Simulation summary

At the r2SCAN level, CdNbO3F [P21/m] shows a mean electron effective mass of 2.40 electron masses.
At the r2SCAN level, Tl2Pt5S6 [P21/c] shows an elastic constant (C11) of 123 GPa, an elastic constant (C12) of 50.9 GPa, an elastic constant (C13) of 67.5 GPa, an elastic constant (C22) of 131 GPa, an elastic constant (C23) of 44.7 GPa and an elastic constant (C33) of 86.5 GPa.